First-principles data

- clean Ir(111), surface Ir atom (bonded to 9 Ir, and to N of the adsorbate; 0.2 Å above the adsorbate-free surface's top heavy atom; one of 3 alike) beside intact adsorbed Ta(NtBu)(NEt2)3, at a coverage of 0.63/nm²: PBEsol ΔSCF on r2SCAN+rVV10 geometries (remark: its lab check passed, but had no case like this) BE(Ir 4f7/2) relative to the Fermi edge with single-line experimental calibration 60.62 eV, iridium 4f7/2 core-electron binding energy shift (ΔCEBE) from the same level in the substrate -0.19 eV